DFT results

Calculations on a (100)-oriented surface of Rh2CoSn in I4/mmm (8.0 Å thick layer) with MS1 yield a DOS within ~0.2 eV of E_F of 0.679 states/eV per atom, a spin polarization P close to the Fermi level of -14.18 % and a maximum site-projected spin moment of 2.048 μ_B. Calculations on Zr3Te2Se in Cmcm with PET-OMat-S (machine-learned potential) yield an average volume per atom of 23 Å^3/atom. With DFT (PBEsol), we obtain for Si substituting for As in BaMgAsF in P4/nmm (1 in 8) a ΔE_sub of 2.5 eV. With vdW-DF-cx, we obtain for Zn7SSe6 in Imm2 a calculated largest gap near E_F of 1.260 eV and a calculated occupied-unoccupied gap of 1.260 eV. Calculations on Ba3MoWO9 in R3c with r2SCAN meta-GGA yield an average volume per atom of 15 Å^3/atom. With r2SCAN meta-GGA, we obtain for a (001)-oriented surface of ZrTa8Nb2 in C2/m (21.4 Å thick layer) a DOS within ~0.2 eV of E_F of 1.271 states/eV per atom. Calculations on phosphorus on the sulfur site (P(S)) in Cs2TaSI5 in I4mm (1 out of 4) with DD-RSH-CAM yield a net μ_spin per cell of 1 μ_B and a maximum site-projected spin moment of 0.286 μ_B. With DFT (PBEsol), we obtain for La2Pd2Sn in P4/mbm (remark: without LO-TO splitting) a highest Γ-point phonon frequency of 153 1/cm. With SevenNet-0 (machine-learned potential), we obtain for a (11-20)-oriented surface of Cr2InCl6 in P-31m (12.4 Å thick layer) a surface energy γ of 0.2 J/m². With DFT (PBEsol), we obtain for neutral antisite germanium on the silicon sublattice (Ge(Si)) (next to 3 Ge and 1 Si) in SiGe in P21/m (supercell size: 48 atoms) an average outward displacement of the defect's nearest neighbors of 0.040 angstrom and a displacement d_max of the most displaced host atom of 0.041 angstrom. Calculations on K2RuBr6 in C2/m with MS-B86bl yield a maximum site-projected spin moment of 1.516 μ_B. With r2SCAN-L, we obtain for W2AgCuAl8 in P312 a DOS within ~0.4 eV of E_F of 0.502 states/eV per atom. With r2SCAN+D3(BJ)-ATM, we obtain for kappa-phase Zr9Mo4O3 a DOS within ~0.4 eV of E_F of 0.637 states/eV per atom. Calculations on a (11-20)-oriented surface of HfAgZn in P-6m2 (11.3 Å thick layer) with DFT (PBEsol) yield an average nearest-neighbor distance ⟨d_NN⟩ of 2.705 angstrom, a separation of the film's two opposite outermost atomic planes of 9.310 angstrom and a closest atom–atom distance of 2.549 angstrom. Calculations on TaAu2Cu in P4mm with MS-PBEl yield a calculated VBM–CBM gap of 0.0 eV. With HSE06 hybrid DFT, we obtain for a (110)-oriented surface of Ta8Ni in I4/mmm (13.5 Å thick layer) a work function φ of 4.9 eV. With DFT-LDA, we obtain for IrNiO4 in I41md (remark: doubtful: it includes the strain energy of another functional's geometry) a ΔH_f of -1.2 eV per atom. Calculations on Ag5Se in P-62m with DFT (PBEsol) yield a DOS within ~0.4 eV of E_F of 0.196 states/eV per atom. With DFT (PBEsol), we obtain for Ti6Ni2N in C2/m a DOS within ~0.2 eV of E_F of 0.857 states/eV per atom. With HSE03, we obtain for the (100) surface of HgZn4Te5 in Imm2 (4.3 Å film) a calculated VBM–CBM gap of 2.7 eV. Calculations on InAlSb2 in P-4m2 with DFT (PBEsol) yield a ΔH_f of -0.1 eV per atom. Calculations on a (100)-oriented surface of Pt5Zn2Al in Pbam (10.8 Å thick layer) with r2SCAN meta-GGA yield an average nearest-neighbor distance ⟨d_NN⟩ of 2.556 angstrom, a separation of the film's two opposite outermost atomic planes of 9.750 angstrom and a closest atom–atom distance of 2.456 angstrom. Calculations on the (001) surface of cotunnite-type MnF2 in Pnma (3.4 Å film) with DFT (PBEsol) (remark: not the ground state) yield a net magnetization of 1.7 μB/atom. With r2SCAN meta-GGA, we obtain for Cs2LiSb in Cmcm a median optical transition energy of 3.134 eV. Calculations on Mg6SiCTe2 in Fm-3m with PET-OMAD-S (machine-learned potential) yield an isotropic shear modulus μ (Hill approximation) of 27.44 GPa, a polycrystalline Young's modulus (Hill) of 71.13 GPa, a frequency of the highest optical mode at Γ in the computed cell of 558.0 1/cm, a Poisson's ratio (Hill) of 0.296, a polycrystalline longitudinal sound velocity of 5.207 km s⁻¹ and a polycrystalline transverse sound velocity of 2.803 km s⁻¹. With HISS, we obtain for ZrTiN in Pmmn a DOS within ~0.4 eV of E_F of 0.488 states/eV per atom, an isotropic shear modulus μ (Hill approximation) of 102.9 GPa, a polycrystalline Young's modulus (Hill) of 258.3 GPa and a Poisson's ratio (Hill) of 0.255. Calculations on FePtPdNi5 in Pmmm with r2SCAN meta-GGA yield a DOS within ~0.4 eV of E_F of 0.883 states/eV per atom, a spin polarization P close to the Fermi level of -65.16 % and a maximum site-projected spin moment of 3.273 μ_B. Calculations on the (11-20) surface of Ba2AuCu in R3m (9.1 Å film) with DFT-LDA yield a surface energy γ of 0.9 J/m². Calculations on copper on the iridium site (Cu(Ir)) (next to 2 In and 10 Ir) in Ir8In in I4/mmm (1 out of 24) with HSE06 hybrid DFT yield a DOS within ~0.4 eV of E_F of 0.737 states/eV per atom. Calculations on O3-type NaTiS2 with HSE06 hybrid DFT yield a DOS within ~0.2 eV of E_F of 0.514 states/eV per atom and a mean Fermi velocity ⟨v_F⟩ of 3.987 10⁵ m/s. With HSE06 hybrid DFT, we obtain for the (100) surface of Cs2HfCl4Br2 in C2/m (12.7 Å film) an electron affinity of 1.9 eV. With optB88-vdW, we obtain for N substituting for O (site 1 of 3) in CaSeO4 in Cmce (1 in 16) (remark: doubtful: it includes the strain energy of another functional's geometry) a ΔE_sub of 4.3 eV.